DFT results

HfTiAsP in P-6m2 was studied in r²SCAN, where its resistivity ρ at 300 K equals 37 μΩ·cm. Within r²SCAN, Rh2PdAl3 in P4/mmm is found to have a resistivity ρ at 300 K of 10 μΩ·cm. Within r²SCAN, Zr4NiGe in #97 is found to have a resistivity ρ at 300 K of 100 μΩ·cm. Within r²SCAN, SrMgCu2Si2 in P-3m1 is found to have a resistivity ρ at 300 K of 18 μΩ·cm.